Simulation summary

| Compound | Space group | Theory | Highest zone-centre mode frequency (LO/TO splitting included) [cm⁻¹] |
|---|---|---|---|
| tetragonal BiOI | P4/nmm | PBEsol, harmonic, on the crystal relaxed again in that | 480 |